DFT results

With r²SCAN, we obtain for DyFe3B2 in No. 191 a theoretical VBM–CBM gap of 0.00 eV.